Computed values

Task: estimate the HSE result for a scandium-on-zirconium substitution adjacent to a chlorine-on-oxygen substitution (Sc_Zr–Cl_O) in monoclinic zirconium oxide (charge +1, spin 1/2, on the O site with 3 Zr at a mean 2.09 Å, about C1 symmetry, nucleus: Zr with 7 O at 2.06 to 2.26 Å, 2.26 Å from the atom with the most spin) (remark: this charge is never the stable one; the isotropic part is numerically unsure by about 3 MHz; the isotropic part lacks core polarization).
Answer: a_iso(⁹¹Zr) 7.23 MHz